Calculated properties

r2SCAN+rVV10 gives a surface O atom (bonded to 3 Al, and to Hf of the adsorbate; level with the adsorbate-free surface's top heavy atom; one of 3 alike) beside reacted HfI4 (split into HfI3 (on Al and O) and I (on Al)) on clean α-Al2O3(0001) (coverage 0.73 per nm²) (remark: other products may be lower) a shortest bond length O-Al of 1.82 Å, a longest bond length O-Al of 2.18 Å and a bond length O-Hf (to the adsorbate) of 2.04 Å. r2SCAN+rVV10 predicts that tricarbonyl(1,3-cyclohexadiene)ruthenium adsorbed on a full inhibitor layer of pyridine (bound by pyridine → C5H4N* + ½ H2; 4.5 per nm²) on bare TiN(100) surface (1.78 nm² cell) (remark: not checked against measurements; its electronic state is in doubt) has a molecular adsorption energy (negative if bound) of -0.54 eV. RPBE on r2SCAN geometries gives Pt_W in a-WN (mean over sites) (remark: not checked against measurements; a learned potential made the glass; some hops end in hardly any well; some hops differ from the host atom's; some hops don't start from their lowest state; sites were chosen for an easy hop of the host's atom) an activation energy of the vacancy hop relative to W's own (barrier difference less binding) of -0.09 eV. RPBE on r2SCAN geometries predicts that the Ru_N defect in vanadium nitride [P-6m2] (rich limits set by the pure elements or spontaneous vacancies, ignoring other compounds) (remark: not checked against measurements) has a solution energy (V-rich, Ru from bulk Ru) of 6.79 eV and a solution energy (N-rich, Ru from bulk Ru) of 8.73 eV. r2SCAN gives a Pt vacancy in a stack of monoclinic HfO2(010) between Pt(111) electrodes (in the electrode's outer plane at interface 1, at a site bonded to 1 O + 9 Pt, 9.4×10¹³ per cm²) (remark: one site in one model) a shortest distance across the vacancy, Pt-Pt of 2.67 Å. HSE06 (partly with r2SCAN force constants) + T-matrix and Boltzmann transport predicts that the Ga_In defect in indium arsenide (neutral, 1e20 defects/cm³) (remark: the same calculation in r2SCAN missed its lab check) has a reduction of the lattice thermal conductivity at 300 K of 16 % and an added thermal resistivity at 300 K of 7.2 m K/kW. RPBE//r2SCAN+rVV10 gives the reaction N-H* + InMe3 → N-InMe2* + CH4 (first ligand exchange) on α-cristobalite SiO2(101) functionalized with 4.9 NH2 groups per square nanometer (1.63 nm² cell) (remark: r2SCAN+rVV10 missed its lab check on barriers; the surface is metastable, as it has a lower form) an activation barrier (from the adsorbed state) of 1.41 eV, a transition-state energy (relative to the separated reactants) of 1.20 eV and a reverse barrier (from the adsorbed products) of 1.46 eV. ωB97X-D3(BJ) predicts that gaseous GaHBr⁺ (singlet, cation of: bromohydridogallium) has a Hirshfeld charge on the Ga atom of 0.86 e, a Hirshfeld charge on the H atom of 0.03 e and a Hirshfeld charge on the Br atom of 0.11 e. r2SCAN gives a Ga atom (bonded to 5 O; 2.75 Å from the defect) at an O vacancy (charge +2; the missing O was bonded to 1 Ga and 3 Zn; nearest metals Zn at 2.2 Å, Zn at 2.4 Å, Ga at 2.7 Å, Zn at 2.9 Å and In at 3.5 Å) in amorphous In-Ga-Zn oxide (In:Ga:Zn = 1:2:1) (remark: not checked against measurements; a learned potential made the glass; without the cell's charged background, about 0.2 eV higher per unit of positive charge; with the core hole its sign may differ) an initial-state Ga 1s binding-energy shift (relative to its element's mean in the defect-free film) of -0.45 eV and an initial-state Ga 1s binding-energy shift (relative to the same atom without the defect) of 0.12 eV. RPBE gives interstitial P at the Σ7 (321)[-111] symmetric tilt grain boundary in bcc W (one P atom per 0.38 nm² of boundary, pulled along its normal at 0 K with the lateral lattice held, 60-site bicrystal 5.5 Å across at its narrowest with boundaries 13 Å apart, strain counted from the clean bicrystal's length, tension positive) a normal stress (at 0% strain) of -9.6 GPa, a normal stress (at 3% strain) of 2.9 GPa, a normal stress (at 6% strain) of 13.2 GPa, a normal stress (at 9% strain) of 21.4 GPa, a normal stress (at 12% strain) of 26.7 GPa and a normal stress (at 13.5% strain) of 27.7 GPa. r2SCAN+rVV10 gives the reaction Ru(EtCp)(dmpd) → C14H19Ru* + H* (by C-H scission; Ru(EtCp)(dmpd) = (2,4-dimethylpentadienyl)(ethylcyclopentadienyl)ruthenium) at a full inhibitor layer of aniline (bound by aniline → C6H6N* + ½ H2; 1.9 per nm²) on clean (0001) surface of ruthenium (1.57 nm² cell) a reacting C-H distance at the transition state of 1.48 Å, a reacting H-Ru distance at the transition state of 1.68 Å and a reacting C-Ru distance at the transition state of 2.12 Å. rev-vdW-DF2 predicts that the band of the O-H stretch of OH bonded to Mo and Zn (one mode per cell) at the reacting site after the step O-H* + MoO2Cl2 → O-MoO2Cl* + HCl on hydroxylated wurtzite ZnO(0001), with 5.6 bridging OH per nm² (1.1 nm² cell) (remark: the slab has an unscreened polarization field; the product may have lower forms) has a mean length of the stretching bonds of 0.977 Å. DD-RSH-CAM predicts that the Ti_i defect in LiNbO3-type lithium tantalate (remark: a lower state may be missing; the guest may have taken a host atom's site; this method missed its lab check on levels) has a zero phonon line (hole capture at charge +3) of 4.16 eV, a relaxation energy (hole capture at charge +3) of 1.35 eV, a mean phonon energy (hole capture at charge +3) of 76 meV, a lower bound on the Huang Rhys factor (hole capture at charge +3) of 17.8, a classical barrier to nonradiative capture (hole capture at charge +3) of 1.46 eV and an emission peak if radiative (hole capture at charge +3) of 2.81 eV. r2SCAN ΔSCF on r2SCAN+rVV10 geometries predicts that a Si atom (in SiH; bonded to H, and to 4 Mo of the surface) of reacted SiH2 (split into SiH (on Mo) and H (on Mo)) on pristine molybdenum (110) substrate (coverage 0.89 per nm²) (remark: not checked against measurements; other products may be lower) has a core-level Si 2p3/2 binding-energy shift (relative to Si bonded to 2 H in gaseous SiH2, after adding the adsorbate-free surface's work function) of -5.02 eV, an initial-state part of the Si 2p3/2 shift (relative to Si bonded to 2 H in gaseous SiH2, after adding the adsorbate-free surface's work function) of -0.47 eV and a final-state (screening) part of the Si 2p3/2 shift (relative to Si bonded to 2 H in gaseous SiH2, after adding the adsorbate-free surface's work function) of -4.55 eV. dielectric-dependent range-separated hybrid r2SCAN predicts that substitutional Cr on the S site in freestanding 2H-MoS2 monolayer (remark: such values missed their lab check) has a transition level above valence band (+1/0) of 0.83 eV, a transition level below conduction band (+1/0) of 1.93 eV, a transition level relative to the vacuum level (+1/0) of -5.83 eV, a transition level above valence band (0/-1) of 1.83 eV, a transition level below conduction band (0/-1) of 0.92 eV and a transition level relative to the vacuum level (0/-1) of -4.83 eV. LDA predicts that Lu/Nb co-substituted Pca2₁ ZrO2 (Lu on 6.25% of cation sites, Nb on 6.25% of cation sites) (stress-free, one quasi-random Zr28Lu2Nb2O64 cell) (remark: not checked against measurements) has a mean optical permittivity of 5.56. B3LYP-D4/C-PCM predicts that the first intermediate in the aqueous cleavage of the Ge-O bond of GeCl2(OH)-OGeH3 (a cluster model of GeO2) by acid hydrolysis with H3O⁺ (3 further explicit waters, etchant at 1 mol/L, associative path; at this point: adduct) has a Ge-O distance (bond to the leaving group) of 1.776 Å. optB88-vdW//r2SCAN+rVV10 gives the reaction MoO2Cl2 → MoO2Cl* + Cl* at a full inhibitor layer of ethanol (bound by EtOH → C2H5O* + H*; 5.1 per nm²) on bare C54-TiSi2(001) slab (1.57 nm² cell) (remark: not checked against measurements; the slab has a lower form) a reaction energy (from the separated reactants to the adsorbed products) of -1.29 eV. scalar-relativistic r2SCAN gives an isolated system of one neutral nitrogen atom and one neutral neon atom (lowest electronic state found, classical scattering by the repulsive part of the potential, by centre-of-mass energy) (remark: not checked against measurements) a momentum-transfer cross section (at 100 eV) of 1.43 Å², a momentum-transfer cross section (at 300 eV) of 0.766 Å², a momentum-transfer cross section (at 1000 eV) of 0.322 Å² and a momentum-transfer cross section (at 3000 eV) of 0.111 Å². r2SCAN+rVV10 gives Cr(CO)6 adsorbed on bare Rh(111) (coverage 1.01 per nm², intact) (remark: this method missed its lab check; at best metastable, as a reacted form is lower in r2SCAN+rVV10) an adsorption energy (negative if bound) of -0.59 eV. r2SCAN gives a Zn atom (bonded to 4 O at 1.95 to 2.08 Å) in a-InGaZnO (In:Ga:Zn = 4:2:3) (defect-free, quenched sample 2) (remark: such values missed their lab check; a learned potential made the glass) a quadrupole coupling C_Q of ⁶⁷Zn of -16.5 MHz and a field-gradient asymmetry η of 0.63. optB86b-vdW predicts that the InSe(1L)/Al2Te3(1L) stack (polar Al2Te3, α-In2Se3 prototype) (1×1 on 1×1 cells, the polar layer strained to fit, the polar layer's dipole away from InSe, which lies on its sixfold side) (remark: not checked against measurements) has an interlayer binding energy of 19.71 meV/Å², an interlayer spacing between the facing atomic planes of 3.170 Å and an electrostatic potential step (vacuum above minus below) of -1.374 V. PBE0-D3(BJ)//ωB97X-D3(BJ) gives the gas-phase ion-pair formation e⁻ + Zr(vinyl)(OMe)3 → Zr(vinyl)(OMe)2⁺ + OCH3⁻ + e⁻ (remark: not checked against measurements) a thermochemical threshold energy at 0 K of 9.09 eV. B2GP-PLYP-D3(BJ)//ωB97X-D3(BJ) gives e + SiF2Cl → Cl + SiF2+ + 2e (dissociative ionization, gas phase) (remark: not checked against measurements) a thermochemical threshold energy at 0 K of 13.27 eV. PBE0-D3(BJ)//ωB97X-D3(BJ) predicts that the gas-phase dissociative electron attachment e⁻ + SiCl3(OPh) → SiCl3⁻ + OPh (remark: not checked against measurements) has a thermochemical threshold energy at 0 K of 1.15 eV. DD-PBE0 gives N on O's site in amorphous In-Ga-Zn oxide (In:Ga:Zn = 1:1:2) (at an O site originally bonded to Ga at 1.86 Å, Ga at 1.88 Å, Zn at 1.99 Å) (remark: a learned potential made the glass; not checked against measurements, and a related check on crystals missed; a single hole may be bound too weakly; one site in one model) a transition level below conduction band (0/-1) of 1.17 eV and a transition level above valence band (0/-1) of 2.24 eV. r2SCAN+rVV10 gives the reaction Mo(CO)6 → Mo(CO)5* + CO on AlN(0001) with 3/4 ML NH2 and 1/4 ML NH3 on the top-layer Al atoms (1.00 nm² cell) (remark: the polar slab has an unscreened field) a Mo-N distance at the transition state (a bond that the reaction forms) of 3.40 Å, a Mo-C distance at the transition state (a bond that the reaction breaks) of 3.16 Å, a lower bound on the transition state's imaginary frequency of 74 cm-1 and a zero-point correction to the transition-state energy (relative to the separated reactants) of -0.03 eV. scalar-relativistic Hartree-Fock predicts that an isolated system of one neutral argon atom and one neutral strontium atom (lowest electronic state found, head-on collision, by centre-of-mass energy) (remark: not checked against measurements) has a distance of closest approach (at 1 eV) of 2.620 Å, a distance of closest approach (at 3 eV) of 2.208 Å, a distance of closest approach (at 10 eV) of 1.828 Å, a distance of closest approach (at 30 eV) of 1.481 Å, a distance of closest approach (at 100 eV) of 1.104 Å and a distance of closest approach (at 300 eV) of 0.814 Å. r2SCAN+rVV10 gives DB_Si (Ge2O back-bond configuration) near the Si0.75Ge0.25(001)/SiO2/HfO2 interface (Si0.75Ge0.25 at the in-plane lattice constant of Si) (0.4 Å into the Si0.75Ge0.25 from interface 4, the lower (001) face of Si0.75Ge0.25 against SiO2, total charge 0, reaction: Si• + H2 → Si-H + H) (remark: one path at one site in one model; the released atom ends up bonded, not free; the same calculation in HSE06 missed its lab check) a forward barrier of 0.99 eV. r2SCAN on HSE06 geometries gives Sn on Ga's site next to a vacancy of Ga in wurtzite GaN [P63mc] (charge -1, spin 1/2, about C1 symmetry, nucleus: Ga with 4 N at 1.92 to 1.96 Å, 1.92 Å from the atom with the most spin, the lower in isotropic coupling's size of 2 such) (remark: the isotropic part lacks core polarization; in a test radical the isotropic part was over 25% off the all-electron value) an isotropic ⁶⁹Ga hyperfine coupling a of -103 MHz and an axial ⁶⁹Ga hyperfine coupling b (A∥ = a + 2b) of 1.20 MHz. CCSD(T)//PBE0-D3(BJ) predicts that the gas-phase reaction SnH3F → SnH2 + HF (remark: not checked against measurements) has a reaction enthalpy at 298 K of 120.9 kJ/mol. PBEsol gives cleavage along a (110) plane doped with Sb at Fe sites in iron [Im-3m] (4.55 Sb per nm² or 1 per 4 primitive cells of the plane, neutral cell, cut between atomic planes 1.97 Å apart, with Sb on the relaxed surface after cleaving) a Bader charge of Sb of -0.07 e, a shortest Sb-Fe distance of 2.544 Å, a height of Sb above the outermost host atom of 0.72 Å and a magnetic moment of Sb of 0.05 μB.